Calculated properties

TaN(001)/a-HfO2/TaN(001) (+4.8 O/nm²), O atom (bonded to 1 Hf at 1.98 Å and 3 Ta at 2.06 to 2.49 Å; 1.1 Å from the defect's centre; 1.2 Å outside the electrode's outer plane) at an N vacancy (0.3 Å outside the electrode's outer plane) in a stack; PBEsol ΔSCF on r²SCAN geometries (remark: atoms' shifts narrowly missed their lab check; one small model of the interface; the stack has a lower, rebuilt form; includes a wider rearrangement of the stack; atoms move off their sites; the oxide's binding energies are probably too high); O 1s XPS peak position in binding energy (E_F = 0, calibrated to one measured peak) 531.48 eV
a-InGaZnO4 cooled at a rate of 3 × 10¹² K/s, O atom (bonded to 1 In, 1 Ga and 1 Zn; 2.24 Å from the defect) at an O vacancy (charge +2; the missing O was bonded to 1 In, 1 Ga and 1 Zn; nearest metals In at 2.1 Å, Ga at 2.4 Å, Zn at 2.7 Å, Ga at 3.6 Å and Ga at 3.7 Å); r²SCAN (remark: such values missed their lab check; a learned potential made the glass; includes a lasting rearrangement of the glass); C_Q(¹⁷O) 5.29 MHz; electric-field-gradient (EFG) asymmetry η 0.68
OH–Si(111) with 100% coverage of the atop sites, Mo atom (in Cl2MoO2; bonded to 2 O and 2 Cl, and to 2 O of the surface) of reacted MoO2Cl2 (split into Cl2MoO (on O) and O (on Si)), coverage 0.87 × 10¹⁴ cm⁻²; r²SCAN+rVV10 (remark: an idealized termination; other products may be lower); vertical position with respect to the top non-H surface atom prior to adsorption 0.8 angstrom
sapphire (alumina), nickel interstitial (Ni_i), spin-polarized, total moment 1 μB at charge state -1 and 0 μB at charge state -2; r²SCAN (remark: one charge is never the lowest (negative U); such values missed their lab check); Franck–Condon shift d_FC in charge state -1, from the geometry of charge state -2 1.84 eV